Computed values

Task: estimate the PBE0-D3(BJ) on r2SCAN+rVV10 geometries result for the reaction Si-O + NH3 → Si-NH2 + H-O of one molecule with one Si-O bond in CaMgSi2O6 in the amorphous state (one scissile bond of 1.65 Å chosen for a low-energy product, 4 O around the attacked Si, 1 Si and 2 Mg around the leaving O at 113° and 125° to the scissile bond) (remark: a learned potential made the glass).
Answer: calculated electronic gap of the cell at k = 0 before the gas molecule enters 6.39 eV, calculated HOMO–LUMO gap of the reactant-complex cell at Γ 6.33 eV, calculated band gap E_g at Γ for the transition structure 5.47 eV and calculated zone-centre energy gap of the cell at the product geometry 6.59 eV

Q: What does PBE0-D3(BJ) on r2SCAN+rVV10 geometries give for the reaction Hf-N + HCl → Hf-Cl + H-N of one molecule with one Hf-N bond in Hf2Si2O5N2 in the amorphous state (at one 2.55 Å bond picked as typical, with the attacked Hf bonded to 3 N and 3 O, and the leaving N to 2 Si and 2 Hf at angles of 94°, 97° and 132° to the bond) (remark: a learned potential made the glass)?
A: The calculated electronic gap of the cell at k = 0 before the gas molecule enters is 4.85 eV.

Q: What does PBE0-D3(BJ) on r2SCAN+rVV10 geometries give for the reaction Si-O + NH3 → Si-NH2 + H-O of one molecule with one Si-O bond in Y2Si2O7 in the amorphous state (at one 1.61 Å bond chosen for a low-energy saddle point, where the Si under attack has 4 O neighbours and the leaving O has 1 Si and 2 Y, its other bonds lying at 120° and 130° to this one) (remark: a learned potential made the glass; the attacked bond doesn't fully break; a higher saddle may lie on the way)?
A: The calculated band gap E_g at Γ for the transition structure is 6.56 eV.

Q: What does PBE0-D3(BJ) on r2SCAN+rVV10 geometries give for the reaction P-O + HCl → P-Cl + H-O of one molecule with one P-O bond in Si28B6P4O75 glass (a borophosphosilicate with Si, B and P in the atomic proportions 14:3:2) (local environment of one typical 1.57 Å bond: 4 O around the attacked P, 1 P and 1 Si around the departing O, with a 123° bond angle at the latter) (remark: the glass is a bond-switching model)?
A: The calculated electronic gap of the cell at k = 0 before the gas molecule enters is 7.81 eV, the calculated HOMO–LUMO gap of the reactant-complex cell at Γ is 7.26 eV, the calculated band gap E_g at Γ for the transition structure is 6.18 eV and the calculated zone-centre energy gap of the cell at the product geometry is 7.79 eV.

Task: estimate the PBE0-D3(BJ) on r2SCAN+rVV10 geometries result for the reaction Si-C + CH3OH → Si-OCH3 + H-C of one molecule with one Si-C bond in amorphous SiOCN network in which 11% of the atoms are hydrogen (simulation cell Si40O40N18C10H14) (local geometry of one 1.91 Å bond selected for an energetically low transition state: target Si linked to 1 O and 3 C, outgoing C to 4 Si with back bonds at 106°, 107° and 122° to the reacting bond) (remark: the glass is a bond-switching model).
Answer: calculated electronic gap of the cell at k = 0 before the gas molecule enters 6.67 eV, calculated HOMO–LUMO gap of the reactant-complex cell at Γ 6.78 eV, calculated band gap E_g at Γ for the transition structure 6.64 eV and calculated zone-centre energy gap of the cell at the product geometry 6.72 eV

Task: estimate the PBE0-D3(BJ) on r2SCAN+rVV10 geometries result for the reaction Sn-O + H2 → Sn-H + H-O of one molecule with one Sn-O bond in ZnSnO3 in the amorphous state (at a representative 2.09 Å Sn–O bond, with the attacked Sn coordinated by 6 O, and the leaving O by 2 Sn and 1 Zn at 98° and 108° to that bond) (remark: a learned potential made the glass; reducing the cations instead may be far more favourable).
Answer: calculated band gap E_g at Γ for the transition structure 3.03 eV and calculated zone-centre energy gap of the cell at the product geometry 3.18 eV

Task: estimate the PBE0-D3(BJ) on r2SCAN+rVV10 geometries result for the reaction Te-O + NH3 → Te-NH2 + H-O of one molecule with one Te-O bond in amorphous TeO2 (at one 1.95 Å bond picked for a low transition state, with the attacked Te bonded to 4 O, and the leaving O to 2 Te at an angle of 134° to the bond) (remark: a learned potential made the glass).
Answer: calculated electronic gap of the cell at k = 0 before the gas molecule enters 4.68 eV, calculated HOMO–LUMO gap of the reactant-complex cell at Γ 4.59 eV and calculated zone-centre energy gap of the cell at the product geometry 4.46 eV

Task: estimate the PBE0-D3(BJ) on r2SCAN+rVV10 geometries result for the reaction Ga-O + HCl → Ga-Cl + H-O of one molecule with one Ga-O bond in InGaZnO4 in the amorphous state (typical 1.92 Å reacting bond, attacked Ga 5-fold coordinated by O, leaving O bound to 1 Ga, 2 Zn and 1 In at 102°, 105° and 109° to the bond) (remark: a learned potential made the glass).
Answer: calculated electronic gap of the cell at k = 0 before the gas molecule enters 3.24 eV

Q: What does PBE0-D3(BJ) on r2SCAN+rVV10 geometries give for the reaction Si-Si + NH3 → Si-NH2 + H-Si of one molecule with one Si-Si bond in amorphous silicon nitride with excess silicon and 13 at.% incorporated H (SiN:H, simulated as Si52N56H16) (cleaving one typical 2.34 Å bond, attacked Si center with 3 N and 1 Si ligands, leaving Si with 2 N and 2 Si, angles to the bond at the leaving atom 98°, 118° and 121°) (remark: the glass is a bond-switching model; leaves out any barrier to the bond's final parting)?
A: The calculated band gap E_g at Γ for the transition structure is 3.88 eV.

Q: What does PBE0-D3(BJ) on r2SCAN+rVV10 geometries give for the reaction Si-O + H2 → Si-H + H-O of one molecule with one Si-O bond in SiO2 (amorphous, densified) (single typical site: bond length 1.63 Å, Si under attack with 4 O neighbors, departing O with 2 Si neighbors and a bond angle of 131°) (remark: the glass is a bond-switching model; a higher saddle may lie on the way)?
A: The calculated band gap E_g at Γ for the transition structure is 7.08 eV.

Task: estimate the PBE0-D3(BJ) on r2SCAN+rVV10 geometries result for the reaction Si-Si + H2S → Si-SH + H-Si of one molecule with one Si-Si bond in amorphous H12Si108 (a-Si:H, 10 at.% H) (single site chosen for low TS energy: bond length 2.35 Å, attacked Si bound to 4 Si, leaving Si bound to 4 Si at 99°, 104° and 119° to the reacting bond) (remark: a learned potential made the glass; the highest of 2 saddles).
Answer: calculated band gap E_g at Γ for the transition structure 2.04 eV

Q: What does PBE0-D3(BJ) on r2SCAN+rVV10 geometries give for the reaction Nb-O + CH3OH → Nb-OCH3 + H-O of one molecule with one Nb-O bond in Nb2O5 in the amorphous state (for one 2.05 Å Nb–O bond chosen for its low-energy transition state, attacked Nb coordinated by 6 O, leaving O by 2 Nb, Nb–O–Nb angle 135°) (remark: a learned potential made the glass; the attacked bond doesn't fully break)?
A: The calculated band gap E_g at Γ for the transition structure is 4.82 eV and the calculated zone-centre energy gap of the cell at the product geometry is 4.58 eV.

Q: What does PBE0-D3(BJ) on r2SCAN+rVV10 geometries give for the reaction Hf-O + HBr → Hf-Br + H-O of one molecule with one Hf-O bond in amorphous HfAl2O5 (at one 2.11 Å bond picked as typical, with the attacked Hf bonded to 7 O, and the leaving O to 2 Al and 1 Hf at angles of 100° and 101° to the bond) (remark: a learned potential made the glass; the molecule falls apart with no barrier; the attacked bond doesn't fully break)?
A: The calculated zone-centre energy gap of the cell at the product geometry is 6.36 eV.

Task: estimate the PBE0-D3(BJ) on r2SCAN+rVV10 geometries result for the reaction Si-O + H2S → Si-SH + H-O of one molecule with one Si-O bond in fluorinated silicate glass (SiOF) containing 7 at.% F (Si36F8O68 cell) (for one 1.63 Å Si–O bond chosen for its low-energy transition state, attacked Si coordinated by 4 O, leaving O by 2 Si, Si–O–Si angle 132°) (remark: the glass is a bond-switching model; the highest of 2 saddles).
Answer: calculated band gap E_g at Γ for the transition structure 6.26 eV

Task: estimate the PBE0-D3(BJ) on r2SCAN+rVV10 geometries result for the reaction W-O + HCl → W-Cl + H-O of one molecule with one W-O bond in amorphous WO3 (at one 1.81 Å bond picked as typical, with the attacked W bonded to 4 O, and the leaving O to 2 W at an angle of 124° to the bond) (remark: a learned potential made the glass; its cells are open ones, with large voids; the attacked bond doesn't fully break).
Answer: calculated band gap E_g at Γ for the transition structure 4.11 eV and calculated zone-centre energy gap of the cell at the product geometry 4.11 eV

Q: What does PBE0-D3(BJ) on r2SCAN+rVV10 geometries give for the reaction B-N + H2S → B-SH + H-N of one molecule with one B-N bond in trigonally bonded (sp²) a-BN (bond selected as typical, B–N distance 1.42 Å, first shell of 3 N for the attacked B and 3 B for the leaving N, B–N–B angles involving the bond 102°, 115°) (remark: the glass is a bond-switching model)?
A: The calculated electronic gap of the cell at k = 0 before the gas molecule enters is 4.25 eV and the calculated HOMO–LUMO gap of the reactant-complex cell at Γ is 4.23 eV.